DFT results

When ScInO3 in R3c is calculated with MACE-MPA-0+D3(BJ) (machine-learned potential), the minimum optical phonon frequency ω_min at the Γ point (imaginary modes negative) is 139.8 cm-1.